GaAs (F-43m) with Ti replacing 3.12% of the Ga atoms (6.9×10²⁰ cm⁻³), ordered doping, neutral -42m-symmetry centers, lattice parameters constrained to those of the undoped r2SCAN crystal by r2SCAN meta-GGA (remark: not checked against measurements; another form is close in energy, and other methods may prefer it) → average first-shell distance around titanium 2.505 Å, deviation of the titanium position from the ideal site 0.00 Å, total spin moment per impurity 1 μB, mean radius R_1 of the replaced atom's first coordination shell in the dopant-free host 2.454 Å, computed energy gap change attributable purely to doping-induced lattice strain -0.034 eV